DFT (r2SCAN) gives HfTi5B4N4 (R-3m) a volume of 9.4 Å³/atom. Boltzmann equation in r²SCAN predicts that orthorhombic AlSbO4 (No. 60) has an off-diagonal share of the lattice thermal conductivity at 300 K from r2SCAN Boltzmann transport of 1.31 %, a κph anisotropy ratio (max/min, 300 K, r2SCAN-BTE) of 1.67, a worst-direction phonon thermal conductivity kph at 300 K (Boltzmann transport, r2SCAN) of 23.36 W/m·K, an average phonon linewidth-to-frequency ratio at 300 K from the Boltzmann transport equation with r2SCAN of 0.54 % and a lattice thermal conductivity (κxx + κyy + κzz)/3 at 300 K (r2SCAN, BTE) of 31.47 W/m·K. hybrid DFT (HSE06) predicts that tetragonal GdLiSiO4 (No. 82) has an E_form of -3.01 eV atom⁻¹. DFT (r2SCAN) gives Ca3Sc2S5 (R-3m) (wavelength: 555, thickness: 200) a lowest principal plasma energy of 1.46 eV, a ratio of the second-largest to the largest principal plasma energy of 1, a width of the transparency window above the lowest plasmon of 0.00 eV, an optical reflectance for 555 nm light of 9 %, a −ε′/ε″ (555 nm) of 0.00 and a lightness in CIE L*a*b* colour space of 36. DFT (r2SCAN) gives RbAlO2 (Pbca) a calculated band gap of 4.80 eV. r²SCAN's bands fitted to HSE06's (with spin-orbit coupling) predicts that orthorhombic Bi2Sn3Au3Pt2Sc5 (No. 44) (temperature: 300, bands: hse06, carriers: holes, doping: 19) has an energy gap Eg of the band structure used, at the HSE06+SOC level of 0.28 eV. r²SCAN+rVV10 predicts that orthorhombic Zn3Au2(021) (No. 63) has a work function φ of 4.37 eV. DFT (r2SCAN) predicts that tetragonal Ta2ZrN(110) (No. 129) has a γ_surf of 2.22 J/m^2. DFT (r2SCAN) predicts that BaSbTe3 (P212121) (temperature: 900, carriers: holes, doping: 19) has a μh (AMSET, 900 K, second-best axis) of 3 cm²/Vs, a POP share of the total hole scattering rate at 900 K (pure crystal) of 95 %, an intrinsic hole–polar-phonon scattering rate at 900 K of 411.6 per ps, a hole mobility at p = 10¹⁹ cm⁻³ and 900 K (AMSET) of 3 cm²/Vs, an electrical conductivity σ computed with AMSET for 10¹⁹ cm⁻³ hole doping at 900 K of 5 S/cm and a (S²σ)_max for hole doping along the highest-PF axis (AMSET, T = 900 K) of 7.6 μW/(cm K²). r²SCAN+rVV10 predicts that rhombohedral ScYO3(11-20) (No. 148) has a γ_surf of 1.53 J/m^2. DFT (r2SCAN) gives tetragonal VSc3O (No. 123) a bulk modulus B of 97 GPa. r²SCAN+rVV10 gives monoclinic LaTl2KS3 (No. 11) an E_form of -1.42 eV atom⁻¹. DFT (r2SCAN) gives LiHg2InTe4 (I-4) a bulk modulus B of 32 GPa. r²SCAN+rVV10 gives PtSnSe (Pca21) a calculated band gap of 0.47 eV. r²SCAN+rVV10 gives monoclinic NbSI3 (No. 5) a calculated minimum direct band gap of 1.41 eV. DFT (r2SCAN) predicts that hexagonal Y3LaBaSi3O13 (No. 173) has a crystal density of 5.01 g/cc, an energy relative to competing phases of 20 meV atom⁻¹ and an energy of cohesion of 6.83 eV atom⁻¹. DFT (r2SCAN) predicts that triclinic Bi6CeO12 (No. 2) has a total magnetic moment per atom of 0.00 Bohr magnetons per atom. DFT (r2SCAN) predicts that orthorhombic BeGeP2 (No. 51) has a calculated band gap of 0.00 eV. HSE06, on the structure from r²SCAN+U gives monoclinic Ta2SnCoO8 (No. 15) an electronic contribution to the dielectric constant of 4.40. r²SCAN+U predicts that Ca2CrRuO6 (P21/c) has a calculated Kane energy at the minimum direct band gap of 0.00 eV, a calculated offset of the absorption edge above Eg of 0.18 eV, a 589 nm birefringence of 0.027 and a RI at 589 nm of 2.12. AMSET without the carriers' screening of phonons (r²SCAN's bands fitted to HSE06's, with spin-orbit coupling) predicts that orthorhombic CuSbTe2 (No. 62) (temperature: 600, bands: hse06, carriers: holes, doping: 19) has a p-type carrier mobility at 600 K computed with AMSET of 16 cm²/Vs, a μh (AMSET, 600 K, second-best axis) of 13 cm²/Vs, a POP share of the total hole scattering rate at 600 K (pure crystal) of 93 %, an intrinsic hole–polar-phonon scattering rate at 600 K of 96.2 per ps, a hole mobility at p = 10¹⁹ cm⁻³ and 600 K (AMSET) of 15 cm²/Vs and an electrical conductivity σ computed with AMSET for 10¹⁹ cm⁻³ hole doping at 600 K of 24 S/cm. r²SCAN+rVV10 gives orthorhombic HfPb2Se4(010) (No. 55) an ionization energy of 5.03 eV. r²SCAN+rVV10 gives hexagonal BeTe (No. 186) a modulus of rigidity (G) of 43 GPa and an E-modulus of 104 GPa. hybrid DFT (HSE06) predicts that byströmite (MgSb2O6) (temperature: 300) has a maximum directional lattice thermal conductivity κ_lat at T = 300 K (BTE with HSE06 force constants) of 32.20 W/m·K, a mean lattice contribution to the thermal conductivity at 300 K with all elements monoisotopic (Boltzmann equation, HSE06) of 29.18 W/m·K, a 4ph share of the total scattering rate of heat-carrying phonons at 300 K (HSE06 phonon BTE) of 2.3 %, a phonon mean free path at 50% cumulative lattice thermal conductivity at 300 K (BTE, HSE06) of 105.2 nm, an aa component of the lattice thermal conductivity tensor at 300 K (phonon Boltzmann equation, DFT-HSE06) of 27.07 W/m·K and a κL along b at 300 K (BTE, HSE06) of 27.07 W/m·K.